First-principles data

- low-temperature orthorhombic sodium cyanide(001) surface (Pmmn), d_slab = 4.9 Å: HISS calculated electronic band gap 7.19 eV